Simulation summary

At the rev-vdW-DF2 level, HI on Cl/Rh(111) at an Cl precoverage of 6.0 atoms/nm² (1.01 nm² of surface per periodic cell) (remark: this method missed its lab check on clean surfaces; an adsorbed state may be short-lived) shows a shift in adsorption energy vs. the clean surface (positive if weaker) of -0.03 eV.
According to r²SCAN+rVV10//rev-vdW-DF2, BH3 on O/Mo(110) at an O precoverage of 10.7 atoms/nm² (1.12 nm² of surface per periodic cell) (remark: the same calculation in rev-vdW-DF2 missed its lab check on clean surfaces; the layer rearranges into a higher form than its reference, and a lower one may exist; the layer has a lower arrangement that the search missed) has a shift in adsorption energy vs. the clean surface (positive if weaker) of 0.77 eV.
According to rev-vdW-DF2, atomic I on Cp-precovered Ir(111) (1.9 Cp/nm²) (1.61 nm² of surface per periodic cell) (remark: this method missed its lab check on clean surfaces; the layer has a lower arrangement that the search missed; the clean surface's cell may differ in width) has a shift in adsorption energy vs. the clean surface (positive if weaker) of 0.19 eV.
At the rev-vdW-DF2 level, Ru(acac)2(CO)2 adsorbed on Ru(0001) precovered with 15.7 Zn per nm² (1.59 nm² cell, acac: acetylacetonate) (remark: this method missed its lab check on clean surfaces; it binds differently on the clean surface) shows a shift in adsorption energy vs. the clean surface (positive if weaker) of 2.38 eV.
At the RPBE//rev-vdW-DF2 level, SiCl4 adsorbed on Si-terminated CoSi2(111) precovered with 2.7 Me-amd per nm² (1.49 nm² cell, Me-amd: N,N'-dimethylacetamidinate) (remark: the same calculation in rev-vdW-DF2 missed its lab check on clean surfaces; the layer has a lower arrangement that the search missed; the clean surface's cell may differ in width) shows a shift in adsorption energy vs. the clean surface (positive if weaker) of -0.38 eV.
According to optB88-vdW//rev-vdW-DF2, SiH3SiH2SiH2 adsorbed on Cl-precovered (9.2 nm⁻²) Si-terminated TaSi2(10-12) (1.53 nm² of surface per periodic cell) (remark: the same calculation in rev-vdW-DF2 missed its lab check on clean surfaces; the surface itself rearranges; the layer rearranges into a higher form than its reference, and a lower one may exist; an adsorbed state may be short-lived; the layer has a lower arrangement that the search missed; may include a further rebuilding of the surface; the layer is metastable) has a shift in adsorption energy vs. the clean surface (positive if weaker) of 2.10 eV.
At the optB88-vdW//rev-vdW-DF2 level, NiCp(NO) adsorbed on Ni-terminated δ-Ni2Si(100) (axes b < a < c) precovered with 15.3 Si per nm² (1.05 nm² of surface per periodic cell) (remark: the same calculation in rev-vdW-DF2 missed its lab check on clean surfaces; an adsorbate's ring lies on the surface, and has nearly left its metal; it binds differently on the clean surface) shows a shift in adsorption energy vs. the clean surface (positive if weaker) of 0.13 eV.
At the optB88-vdW//rev-vdW-DF2 level, SiH3 adsorbed on Si-terminated tetragonal MoSi2(112) precovered with 2.4 (CH3)3CN per nm² (1.65 nm² cell) (remark: the same calculation in rev-vdW-DF2 missed its lab check on clean surfaces; the clean surface's cell may differ in width) shows a shift in adsorption energy vs. the clean surface (positive if weaker) of 0.31 eV.
According to RPBE//rev-vdW-DF2, HF adsorbate on RuSi(110) in the CsCl structure, terminated by both Ru and Si, carrying 10.3 preadsorbed F per nm² (0.97 nm² of surface per periodic cell) (remark: the same calculation in rev-vdW-DF2 missed its lab check on clean surfaces; the surface itself rearranges; the layer rearranges into a lower form than its reference; the layer has a lower arrangement that the search missed; the search may have missed a lower arrangement of the layer; may include a further rebuilding of the surface; the layer is metastable; it binds differently on the clean surface) has a shift in adsorption energy vs. the clean surface (positive if weaker) of -0.09 eV.
According to r²SCAN+rVV10//rev-vdW-DF2, SiH3CH3 on Ni/Si-terminated NiSi(111) with preadsorbed Cp (1.9 nm⁻²) (1.54 nm² of surface per periodic cell) (remark: the same calculation in rev-vdW-DF2 missed its lab check on clean surfaces; an adsorbed state may be short-lived; the clean surface's cell may differ in width) has a shift in adsorption energy vs. the clean surface (positive if weaker) of 0.07 eV.
At the optB88-vdW//rev-vdW-DF2 level, SiF on Si-terminated tetragonal WSi2(112) in the presence of preadsorbed chlorine (4.8 × 10¹⁴ atoms/cm²) (1.24 nm² of surface per periodic cell) (remark: the same calculation in rev-vdW-DF2 missed its lab check on clean surfaces; the surface itself rearranges) shows a shift in adsorption energy vs. the clean surface (positive if weaker) of -0.13 eV.
According to rev-vdW-DF2, atomic H adsorbed on Al-terminated θ-CuAl2(001) precovered with 3.8 (Cp) per nm² (1.83 nm² of surface per periodic cell) (remark: this method missed its lab check on clean surfaces; the surface itself rearranges; the search may have missed a lower arrangement of the layer; the clean surface's cell may differ in width) has a shift in adsorption energy vs. the clean surface (positive if weaker) of -0.14 eV.
At the optB88-vdW//rev-vdW-DF2 level, adsorbed SiH2I on the mixed Co/Si-terminated (100) surface of CoSi with an ethylcyclopentadienyl (EtCp) precoverage of 1.9 per nm² (1.56 nm² of surface per periodic cell) (remark: the same calculation in rev-vdW-DF2 missed its lab check on clean surfaces; the clean surface's cell may differ in width) shows a shift in adsorption energy vs. the clean surface (positive if weaker) of -0.13 eV.
At the r²SCAN+rVV10//rev-vdW-DF2 level, the Al(CH3)2 adsorbate on the Al3Sc(111) slab with mixed Al–Sc termination and a pre-existing Cl adlayer of 8.6 atoms/nm² (1.16 nm² of surface per periodic cell) (remark: the same calculation in rev-vdW-DF2 missed its lab check on clean surfaces; the layer rearranges into a higher form than its reference, and a lower one may exist; it binds differently on the clean surface) shows a shift in adsorption energy vs. the clean surface (positive if weaker) of 0.27 eV.